{"formula": "tetragonal BaGaKTe₅", "sg": "I4/mcm, #140", "xc": "HSE06", "computed minimum direct band gap [eV]": 0.89}
{"formula": "tetragonal O₁₂Os₂Sr₃Tc₂", "sg": "P4̄, #81", "xc": "r²SCAN", "net magnetic moment μ [Bohr magnetons per atom]": 0.00}
{"formula": "KAgO", "sg": "I4/mmm", "xc": "r2SCAN+rVV10", "mass density [g cm⁻³]": 4.21, "signed distance to the hull of all other phases (positive above) [meV/atom]": -26, "E_coh [eV atom⁻¹]": 3.20, "experimental value": "KAgO (tetragonal, I-4): density 4.01 g/cm³ (directly measured density)"}
{"formula": "pyrite-type PtSb₂", "xc": "r2SCAN+rVV10", "bulk elastic modulus [GPa]": 123}
{"formula": "HgF2", "sg": "P-6m2", "xc": "r²SCAN", "mass density [g cm⁻³]": 8.54, "signed distance to the hull of all other phases (positive above) [meV/atom]": 140, "E_coh [eV atom⁻¹]": 2.21, "electronic density of states at the Fermi level N(E_F) [per eV per atom]": 0.21, "experimental value": "HgF2 (Fm-3m): cohesive energy 2.25 eV per atom (heats of formation)"}
{"formula": "orthorhombic InLaSe₄Sr₂", "sg": "Cmmm, #65", "xc": "r2SCAN+rVV10", "mass density [g cm⁻³]": 5.00, "signed distance to the hull of all other phases (positive above) [meV/atom]": 65, "E_coh [eV atom⁻¹]": 4.64}
{"formula": "hexagonal NaPSr", "sg": "P6̄2m, #189", "xc": "HSEsol", "mean atomic volume [Å3/atom]": 24.7}
{"formula": "orthorhombic Cu₂S₄SiZn", "sg": "Pmn2₁, #31", "xc": "r2SCAN+rVV10", "mass density [g cm⁻³]": 4.09, "signed distance to the hull of all other phases (positive above) [meV/atom]": -16, "E_coh [eV atom⁻¹]": 4.06, "experimental value": "density 3.94 g/cm³ (orthorhombic)"}